{"compound": "the reaction CHC* → CH* + C* on Ru(0001) precovered with 3.9 N per nm²", "system": "1.02 nm² cell", "method": "r²SCAN+rVV10//rev-vdW-DF2", "remark": "not checked against measurements; the layer rearranges into a higher form than its reference, and a lower one may exist; the search may have missed a lower arrangement of the layer", "reaction energy relative to isolated adsorbed species, without coadsorbate interactions [eV]": 0.33}